DFT results

formula  symmetry  case  functional  remark  result
monoclinic Ag5Nb2Pd3Pt2  Cm, No. 8  -  rev-vdW-DF2  -  density of states within about 0.4 eV of the Fermi level 0.614 states/eV per atom
tetragonal AlSi2Ta5  I4/mcm, No. 140  neutral Ta-on-Al antisite defect, 32 atoms per supercell  HSE06  -  density of states within about 0.4 eV of the Fermi level 0.271 states/eV per atom
hexagonal CuNiSb2Sr2  P-6m2, No. 187  Co-for-Ni substitution, 1 of 4 replaced  optPBE-vdW  doubtful  density of states within about 0.4 eV of the Fermi level 0.470 states/eV per atom
Ta5Al6  Cmmm  -  revTPSS  -  density of states within about 0.4 eV of the Fermi level 0.512 states/eV per atom
Nb4MoGe3  I4/mcm  -  PBEsol  -  density of states within about 0.4 eV of the Fermi level 0.581 states/eV per atom; shear modulus (Hill average) 108.5 GPa; Young's modulus (Hill average) 276.7 GPa; elastic constant C11 380.7 GPa; elastic constant C12 141.7 GPa; elastic constant C13 111.2 GPa
tetragonal MgPtRh2  P4/mmm, No. 123  -  rMS-RPBEl  -  density of states within about 0.4 eV of the Fermi level 0.798 states/eV per atom
hexagonal molybdenum mononitride  P63/mmc, No. 194  Na-for-Mo substitution (site 1 of 2), 6.25% Na-doped  HSE06  -  density of states within about 0.4 eV of the Fermi level 0.276 states/eV per atom
orthorhombic MgP3Rh4Y2  C222, No. 21  Zr-for-Y substitution, 1 of 6 replaced  rev-vdW-DF2  -  density of states within about 0.4 eV of the Fermi level 0.465 states/eV per atom